Compound; Symmetry; Method; Remark; Result
RbEu2F8; C2/m; r2SCAN; may be too low, without LO-TO splitting; maximum phonon frequency 422 cm^-1
RbHoS2; R-3m; r²SCAN+rVV10; -; "maximum phonon frequency 298 cm^-1; maximum ωLO(Γ) 298 cm^-1; mean vibrational frequency 161 cm^-1; Debye temperature ΘD based on the mean phonon frequency ⟨ω⟩ 309 K; width of the largest phonon bandgap 34 cm^-1; zero-point energy 29.9 meV per atom"
Ta3O8; Pmma; r2SCAN; "has imaginary modes; may be too low, without LO-TO splitting"; maximum phonon frequency 979 cm^-1
KGa(SeO4)2; C2/m; r2SCAN; -; "maximum phonon frequency 979 cm^-1; maximum ωLO(Γ) 979 cm^-1; mean vibrational frequency 390 cm^-1; Debye temperature ΘD based on the mean phonon frequency ⟨ω⟩ 749 K; width of the largest phonon bandgap 231 cm^-1; zero-point energy 72.6 meV per atom"
La3UO6Cl3; P63/m; r2SCAN; -; "maximum phonon frequency 704 cm^-1; mean vibrational frequency 253 cm^-1; Debye temperature ΘD based on the mean phonon frequency ⟨ω⟩ 485 K; width of the largest phonon bandgap 95 cm^-1; zero-point energy 47.0 meV per atom; heat capacity per unit mass at constant volume and 298 K 0.325 J g⁻¹ K⁻¹"
ordered Mg0.5Zn0.5O; Pna21; r2SCAN; -; "maximum phonon frequency 670 cm^-1; maximum ωLO(Γ) 670 cm^-1; mean vibrational frequency 362 cm^-1; Debye temperature ΘD based on the mean phonon frequency ⟨ω⟩ 694 K; width of the largest phonon bandgap 43 cm^-1; zero-point energy 67.3 meV per atom"
β-MoTe2; -; r²SCAN+rVV10; may be too low, without LO-TO splitting; maximum phonon frequency 282 cm^-1
Rb4NaHg3F12; Im-3m; r2SCAN; "has imaginary modes; may be too low, without LO-TO splitting"; maximum phonon frequency 431 cm^-1